Calculated properties

| formula | symmetry | method | optimally tuned short-range exact-exchange fraction [%] | spread Ω of the Wannier function used in the optimal tuning [Å²] |
|---|---|---|---|---|
| cubic potassium auride | Fm-3m | an optimally tuned hybrid (PBE-based) | 48.1 | 3.71 |
| triclinic BaPbSiO6Se | P1 | an optimally tuned hybrid (PBE-based) | 30.9 | 0.94 |
| orthorhombic TiSrBaO4 | Cmcm | an optimally tuned hybrid (PBE-based) | 24.5 | 1.24 |
| tetragonal BaLi2GeS4 | I-42m | an optimally tuned hybrid (PBE-based) | 32.6 | 2.30 |